DFT results

When orthorhombic In$_{3}$Sc$_{7}$ (space group #71) is calculated with PBEsol (remark: the magnetic order is undecided), the maximum local moment m$_{max}$ is 0.27 Bohr magnetons, the magnetic polarization J is 0.12 T, the abs(P(E$_{F}$)) is 37 % and the magnetic energy difference ΔE = E$_{other}$ − E$_{FM}$ (lowest-energy other order) is 1 meV per magnetic atom.